DFT results

With HSEsol, we obtain for MgAl2Se4 (P-42m, #111) a theoretical bandgap energy of 3.0 eV.
Calculations on ZrCl2Br2 (P2/c, #13) with rev-vdW-DF2 yield a formation enthalpy of -1.8 eV/atom.
Calculations on W2RuAg (P4/mmm, #123) with PET-MAD-S 1.6 (machine-learned potential) yield an average volume per atom of 15 Å³/atom.
With LDA, we obtain for CdZn2BiSb (P-3m1, #164) (2 + 2 superlattice) (remark: doubtful: it includes the strain energy of another functional's geometry) a formation enthalpy of 0.2 eV/atom.
With LDA, we obtain for CMo2 (P-3m1) a DOS within ~0.4 eV of E_F of 0.537 states/eV per atom.
Calculations on V2RuPt (Pmmm, #47) (1 + 1 superlattice) with LAK yield a DOS within ~0.4 eV of E_F of 1.117 states/eV per atom.
With r²SCAN+D3(BJ), we obtain for Mo3WTe2S2Se4 (Pm, #6) (4 + 4 superlattice) an average volume per atom of 21 Å³/atom.
With PET-OMat-S (machine-learned potential), we obtain for MnRuP4 (P2/m) a formation enthalpy of -0.5 eV/atom.
With r2SCAN, we obtain for ZnGePSb (Cc, #9) a formation enthalpy of -0.1 eV/atom.
With r2SCAN, we obtain for Mg2ZnCdSSe3 (Cm, #8) (2 + 2 superlattice) a theoretical bandgap energy of 2.1 eV.
With EAM (force field), we obtain for MoNi3Pd4 (P-4m2) an elastic stiffness constant C44 of 73.19 GPa, a largest normal-mode wavenumber at the simulation cell's Brillouin-zone center of 233.2 1/cm, a Poisson's ratio (Voigt–Reuss–Hill average) of 0.392, a polycrystalline P-wave velocity of 4.419 km/s, a shear sound speed (polycrystalline) of 1.861 km/s and a Debye temperature derived from elastic moduli of 260.7 K.
Calculations on V3Mo3Si2 (R-3, #148) (2 + 2 superlattice) with HSE06 yield a formation enthalpy of -0.5 eV/atom.